First-principles data

| compound | symmetry | theory | C$_{11}$ [GPa] | C$_{12}$ [GPa] | C$_{13}$ [GPa] | C$_{33}$ [GPa] | C$_{44}$ [GPa] | C$_{66}$ [GPa] |
|---|---|---|---|---|---|---|---|---|
| Ca2 Ge3 Ir4 Ta1 | P$\bar{4}$m2, #115 | r²SCAN | 192 | 128 | 112 | 234 | 55.1 | 80.4 |